Calculated properties

NiCp2 adsorbed on bare RuAl(110), coverage 1.00 per nm², intact
functional: rev-vdW-DF2
remark: partly dissociated, with a bond stretched by over 18%
shortest bond from adsorbate Ni to surface Al: 2.33 Å

Ni(CH₃N(CH₂)CH₂CH₂N(CH₃)CH₃)Cl₂ adsorbate on the Al-terminated Ni₂Al₃(101̄1) slab
functional: rev-vdW-DF2
shortest bond from adsorbate Ni to surface Al: 2.35 Å
shortest bond from adsorbate C to surface Al: 2.06 Å
shortest bond from adsorbate N to surface Al: 2.16 Å
shortest bond from adsorbate Cl to surface Al: 2.30 Å
longest C-N bond length within the adsorbate: 1.53 Å
C-C bond length within the adsorbate: 1.52 Å